According to r2SCAN, InBNP (P3m1) (remark: without LO-TO splitting) has a highest Γ-point phonon frequency of 916 1/cm.
At the PBEsol level, GaAgSc (P-6m2) (uniaxial [1-100] strain of -0.75%) shows a min. optical phonon freq. at Γ (imag. as negative) of 93.05 1/cm.
According to HSE12+SOC, Zn3Au2CuPd6 (Cmmm) has a mean atomic volume of 15 Å3/atom.
In experiments on Se (hexagonal, P3121), the band gap is 1.74 eV (300 K). At the B1WC level, Se (Cmcm) shows a theoretical bandgap energy of 1.6 eV.
In the lab, Al2MgO4 (spinel, Fd-3m) shows a refractive index of 1.72 (visible light). At the HSE06+BSE level, Al2MgO4 (R3m) shows a refractive index n at 589 nm with electron-hole interaction of 1.768.
According to PBEsol, In2AlPd9 (Immm) (+0.8% isotropic strain within the (001) plane) has a min. optical phonon freq. at Γ (imag. as negative) of 61.82 1/cm.
At the r2SCAN level, Ta2W2Ru (I4/mmm) shows a theoretical bandgap energy of 0.0 eV.
At the r2SCAN level, CdPb2S3 (Immm) (+3% isotropic strain within the (001) plane) (remark: without LO-TO splitting) shows a highest Γ-point phonon frequency of 230 1/cm.
According to r2SCAN, Ta2O5 (Cmmm) (sheared by +1.8% between the [100] and [010] axes) (remark: without LO-TO splitting) has a highest Γ-point phonon frequency of 860 1/cm.
At the PBEsol level, HgMg3S4 (P-43m) (+1% isotropic strain within the (110) plane) shows a mean atomic volume of 23 Å3/atom.
According to HSE06+D3(BJ), MoZr3S4Se2Te2 (P1) has a net spin moment of 0.2 μB per atom.
According to OFR2, AuAg2In (Pmmm) has a density of states N(E) averaged over approximately EF ± 0.2 eV of 0.281 states/eV per atom and a mean carrier speed at the Fermi energy of 12.35 10⁵ m/s.
According to PBEsol, Pb4SnS3TeSe (Imm2) has a mean atomic volume of 27 Å3/atom.
At the HSE06+D3(BJ) level, PN2F5 (P1) (under 1.5 GPa) shows a mean atomic volume of 14 Å3/atom.
At the PBEsol level, Ni4PdCo (P3m1) (uniaxial [11-20] strain of +2.4%, laterally clamped) (remark: without LO-TO splitting) shows a highest Γ-point phonon frequency of 289 1/cm.
At the r2SCAN level, Al3CuPd4 (P4/mmm) shows a density of states N(E) averaged over approximately EF ± 0.2 eV of 0.332 states/eV per atom.
At the HSE06 level, Al5N2Sb3 (Imm2) shows a density of states N(E) averaged over approximately EF ± 0.2 eV of 0.117 states/eV per atom.
At the PBEsol level, Li2CsF3 (I4/mmm) shows a density ρ of 4.254 g/cm3, a ⟨dNN⟩ of 2.122 Å, a lattice constant a of 3.984 Å, a c lattice constant of 10.02 Å and an average Cs-site bond length (8 nearest neighbors) of 2.981 Å.
At the PBEsol level, GaIn5P5Sb (Pmm2) shows a mean atomic volume of 26 Å3/atom.
At the PBEsol level, Al2PAs (P-4m2) (under 8 GPa) (remark: doubtful) shows a static dielectric constant ε0 of 11.
According to PBEsol+D3(BJ), CsKH2S2 (Pm) has a theoretical bandgap energy of 2.9 eV.
According to r2SCAN, Ru2MoNb3 (Cmmm) (+0.75% isotropic strain within the (001) plane) has a min. optical phonon freq. at Γ (imag. as negative) of 115.6 1/cm.
At the PBEsol level, TiHfSi2O8 (I-4m2) (remark: without LO-TO splitting) shows a highest Γ-point phonon frequency of 1050 1/cm.
At the PBEsol level, Ge2PN3 (P21) shows a hole eff. mass (directional harmonic avg.) of 0.568 m_0.
According to PBEsol, PdPtNi2V2 (Pmm2) (-1.5% isotropic strain within the (100) plane) has a density of states N(E) averaged over approximately EF ± 0.2 eV of 0.839 states/eV per atom, an energy relative to the unstrained structure of 7.635 meV per atom and a mean in-plane normal stress in the tension-positive convention of -6.467 GPa.
According to PBEsol, K2AsOF5 (I4mm) has an average electron effective mass of 0.83 m_0.
According to HSE06, ZnNaSb (P-6m2) has an E_f of -0.3 eV/atom.
According to r2SCAN+D3(BJ), SnHfS4 (P3m1) (+1.5% isotropic strain within the (0001) plane) has an energy relative to the unstrained structure of 5.109 meV per atom and a mean in-plane normal stress in the tension-positive convention of 2.432 GPa.
At the rVV10 level, SnPb2Br6 (R-3m) (under 4 GPa) shows a min. optical phonon freq. at Γ (imag. as negative) of 28.42 1/cm.
At the r2SCAN+rVV10 level, MoNbSeTe3 (P3m1) shows a DOS spin polarization near EF of -43.51 % and a largest single-site spin moment (m_max) of 0.575 Bohr magnetons.
According to HSE06, Al4CuPt (R-3m) has a min. optical phonon freq. at Γ (imag. as negative) of 95.33 1/cm.
According to PBEsol, Zn2PdTi (Pmmn) has a mean atomic volume of 14 Å3/atom.